Computed values

At the r2SCAN+rVV10 level, Ca₂V₂O₇(001) (P1̄) on top of WSe₂(0001) (P6₃/mmc) shows a W_sep of 0.350 J/m^2, a d_min (film–substrate) of 2.90 Å and an interfacial dipole of -0.0162 eV.
At the r2SCAN+rVV10 level, Cu₂SnTe₃(121) (Imm2) on top of WC(101̄1) (P6̄m2), fit 4 shows a W_sep of 2.12 J/m^2, a d_min (film–substrate) of 2.64 Å and a work function of the film minus that of the substrate of 0.665 eV.